Simulation summary

Crystal	System	Functional	Remark	d_min(O–Zr) [angstrom]	Longest O–Zr bond length [angstrom]	Bond length between surface O and adsorbate W [angstrom]
pristine monoclinic ZrO2(-111)	surface O atom (bonded to 3 Zr, and to W of the adsorbate; 0.5 Å below the adsorbate-free surface's top heavy atom) beside reacted WF6 (split into F5W (on O and Zr) and F (on Zr)), areal coverage of 0.75 per square nanometer	r²SCAN+rVV10	other products may be lower	2.25	2.65	1.95